First-principles data

compound; system; method; remark; thermodynamic energy threshold E_thr at 0 K [eV]
gas-phase dissociative ionization e⁻ + Mo(NtBu)Br → MoBr + NtBu⁺ (rearranged) + 2 e⁻; -; r2SCAN-D4//ωB97X-D3(BJ); not checked against measurements; 10.42
the gas-phase dissociative ionization e⁻ + C2HCl3 → CCl2 + CHCl⁺ + 2 e⁻; parent molecule: trichloroethylene; PBE0-D3(BJ)//ωB97X-D3(BJ); -; 15.00
gas-phase dissociative ionization e⁻ + Te(OEt)2 → Te(OEt) + OEt⁺ (rearranged) + 2 e⁻; -; CCSD(T)//ωB97X-D3(BJ); not checked against measurements; 8.79
gas-phase electron-impact reaction e + CF₃CH₂CH₃ → CF₃CH₂⁺ + CH₃ + 2e with rearrangement of the cation; parent molecule: 1,1,1-trifluoropropane; r2SCAN-D4//ωB97X-D3(BJ); -; 12.64
the gas-phase ion-pair formation e⁻ + SbCl2(NCO) → SbCl(NCO)⁺ + Cl⁻ + e⁻; -; r2SCAN-D4//ωB97X-D3(BJ); not checked against measurements; 7.97
gas-phase electron-impact dissociative ionization CHFI + e⁻ → H⁺ + CFI + 2e⁻; -; B2GP-PLYP-D3(BJ)//ωB97X-D3(BJ); not checked against measurements; 16.97
electron-impact ion-pair formation of Au⁺ and Cl⁻ from gas-phase AuCl; -; ωB97M-V//ωB97X-D3(BJ); not checked against measurements; 8.28
the gas-phase dissociative electron attachment e⁻ + MgCp(NHMe) → Mg(NHMe)⁻ + Cp; -; ωB97M-V//ωB97X-D3(BJ); not checked against measurements; 2.51
gas-phase dissociative electron attachment e⁻ + Co(allyl)(CO) → Co(CO) + allyl⁻; -; B2GP-PLYP-D3(BJ)//ωB97X-D3(BJ); not checked against measurements; 2.46
gas-phase dissociative electron attachment e⁻ + GeMeBr3 → GeMeBr2⁻ + Br; -; r2SCAN-D4//ωB97X-D3(BJ); not checked against measurements; 0.45
gas-phase dissociative electron attachment e⁻ + Si(tBu)F2 → SiF2⁻ + tBu; -; r2SCAN-D4//ωB97X-D3(BJ); not checked against measurements; 0.97
gas-phase dissociative electron attachment e⁻ + GaCl(OMe) → GaCl⁻ + OCH3; -; PBE0-D3(BJ)//ωB97X-D3(BJ); not checked against measurements; 1.12
the gas-phase dissociative electron attachment e⁻ + Co(CO)(NO)(NCMe) → Co(CO)(NCMe)⁻ + NO; NCMe: acetonitrile; ωB97M-V//ωB97X-D3(BJ); "not checked against measurements; spin-contaminated; a ground state's spin is unsure"; 1.14
gas-phase electron-impact dissociative ionization BiOF + e⁻ → F⁺ + BiO + 2e⁻; -; r2SCAN-D4//ωB97X-D3(BJ); not checked against measurements; 21.50
gas-phase ion-pair formation e⁻ + WCl5(SMe2) → WCl4(SMe2)⁺ + Cl⁻ + e⁻; -; PBE0-D3(BJ)//ωB97X-D3(BJ); not checked against measurements; 6.57
the gas-phase dissociative electron attachment e⁻ + HC3N → NCCC⁻ + H; parent molecule: cyanoacetylene; PBE0-D3(BJ)//ωB97X-D3(BJ); not checked against measurements; 1.40